## Zr<sub>3</sub>Se<sub>7</sub> (#12)
r²SCAN+rVV10 results
magnetic moment: 0.00 μB per atom

## CaLa<sub>2</sub>ZrSe<sub>6</sub> (#58)
DFT-r2SCAN results
theoretical minimum direct energy gap: 0.65 eV

## ZrNbSi<sub>2</sub> (#187)
DFT-r2SCAN results
ΔE<sub>f</sub>: -0.58 eV/atom

## Mo<sub>5</sub>N<sub>4</sub> (#62)
DFT-r2SCAN results
atomic volume: 10.7 A^3/atom

## AgSbTe3 (C2/m)
r²SCAN+rVV10 results
magnetic moment: 0.00 μB per atom

## V8Si3O16 (P-4m2)
r²SCAN+U results
atomic volume: 10.3 A^3/atom

## Ga<sub>2</sub>C<sub>2</sub>ON<sub>4</sub> (#148)
r²SCAN+rVV10 results
mass density: 4.08 g cm⁻³
signed distance to the hull of all other phases (positive above): 252 meV per atom
atomisation energy per atom: 5.21 eV/atom

## SrCoSc<sub>2</sub>S<sub>6</sub> (#193)
DFT-r2SCAN results
ΔE<sub>f</sub>: -1.59 eV/atom